First-principles data

r2SCAN meta-GGA gives H at an interstitial site in amorphous In-W oxide (In:W = 14:1 at. ratio) (site-averaged value) (remark: a learned potential made the glass; probably too shallow; leaves out levels buried in the valence band, so may be too shallow) a filled Kohn-Sham level of H relative to the conduction band minimum (charge -1) of -1.07 eV.